## YRh2B2C [I4/mmm], (100) surface, 9.4 Å film
DFT-r2SCAN results
density of states within about 0.2 eV of the Fermi energy: 0.272 states/eV per atom

## ZrVGe [I4/mmm]
mBEEF results
density of states within about 0.2 eV of the Fermi energy: 0.527 states/eV per atom

## V2Pt [I4/mmm]
AM05 results
density of states within about 0.2 eV of the Fermi energy: 1.196 states/eV per atom
average electron speed at the Fermi level: 2.833 10⁵ m/s

## KGa [Pnma]
DFT-PBEsol results
remark: doubtful
density of states within about 0.2 eV of the Fermi energy: 0.186 states/eV per atom

## Au₄TiMg, (010)-oriented slab, thickness ≈ 9 Å, indexed as {001} in the underlying tetragonal cell
WC results
density of states within about 0.2 eV of the Fermi energy: 0.852 states/eV per atom

## Cr₄V₅ [I4/mmm]
DFT-PBEsol results
density of states within about 0.2 eV of the Fermi energy: 0.955 states/eV per atom
G_H: 55.10 GPa
VRH-averaged elastic modulus E: 153.2 GPa
elastic stiffness constant C11: 384.6 GPa
elastic stiffness constant C12: 162.3 GPa
elastic stiffness constant C13: 147.8 GPa

## TiZrTaSe6 [R3], sheet, 2 layers
MGGAC results
density of states within about 0.2 eV of the Fermi energy: 0.445 states/eV per atom

## Cu₂AgCa₂ [C2/c], (010) surface, film thickness 8.4 Å
HSEsol results
density of states within about 0.2 eV of the Fermi energy: 0.438 states/eV per atom

## AlRh₂Sc₃ [P4/mmm]
DFT-HSE06 results
remark: doubtful
density of states within about 0.2 eV of the Fermi energy: 0.301 states/eV per atom

## Ru₅Ta [P-62m], (10-10) surface, film thickness 12.3 Å
DFT-r2SCAN results
density of states within about 0.2 eV of the Fermi energy: 1.074 states/eV per atom

## Sc₂SbS [R3m], (11-20) surface, film thickness 9.3 Å
DFT-r2SCAN results
density of states within about 0.2 eV of the Fermi energy: 0.324 states/eV per atom

## Ba₂Zn₂SiSn [P-6m2]
HISS results
density of states within about 0.2 eV of the Fermi energy: 0.171 states/eV per atom